Simulation summary

When LuN2Sc (#12) is calculated with HISS, the calculated direct band gap is 1.928 eV. When AlBGaSb3 (#20) is calculated with DD-RSH-CAM, the calculated direct band gap is 0.983 eV. When ClCsLi2Se (#107) is calculated with RS-DDH, the calculated direct band gap is 5.175 eV. When AlGa2N4Sc (#25) is calculated with rVV10, the calculated direct band gap is 2.704 eV.